monoclinic Mo1 O4 Rb2 (space group C2/m)
functional: r²SCAN
band gap pressure coefficient: 24.1 meV/GPa
theoretical dE_g/d ln V: -0.68 eV
theoretical V(∂Eg^dir/∂V): -0.52 eV
bulk modulus: 28.2 GPa

tetragonal Bi1 O6 Pt1 Sc1 (space group P42nm)
functional: r²SCAN
band gap pressure coefficient: 28.8 meV/GPa
theoretical dE_g/d ln V: -5.34 eV
theoretical V(∂Eg^dir/∂V): -5.34 eV
bulk modulus: 185 GPa

TiMnIrGe (space group F-43m)
functional: r²SCAN
band gap pressure coefficient: -5.4 meV/GPa
theoretical dE_g/d ln V: 1.30 eV
theoretical V(∂Eg^dir/∂V): -0.97 eV
bulk modulus: 239 GPa

trigonal Al1 Ge1 P1 (space group P3m1)
functional: r²SCAN
band gap pressure coefficient: -25.2 meV/GPa
theoretical dE_g/d ln V: 2.09 eV
theoretical V(∂Eg^dir/∂V): -4.45 eV
bulk modulus: 83.0 GPa

C2H4O2N2 (space group P21/c)
functional: r2SCAN+rVV10
band gap pressure coefficient: -65.6 meV/GPa
theoretical dE_g/d ln V: 1.25 eV
theoretical V(∂Eg^dir/∂V): 1.25 eV
bulk modulus: 19.0 GPa

monoclinic Na5 P3 Si1 (space group P21/c)
functional: r²SCAN
band gap pressure coefficient: 24.8 meV/GPa
theoretical dE_g/d ln V: -0.82 eV
theoretical V(∂Eg^dir/∂V): -0.85 eV
bulk modulus: 33.0 GPa

CsPaTeO6 (space group Imma)
functional: r²SCAN
band gap pressure coefficient: 21.6 meV/GPa
theoretical dE_g/d ln V: -2.07 eV
theoretical V(∂Eg^dir/∂V): -2.07 eV
bulk modulus: 95.5 GPa

GeI2 (space group P63mc)
functional: r2SCAN+rVV10
band gap pressure coefficient: -63.0 meV/GPa
theoretical dE_g/d ln V: 1.08 eV
theoretical V(∂Eg^dir/∂V): 2.40 eV
bulk modulus: 17.2 GPa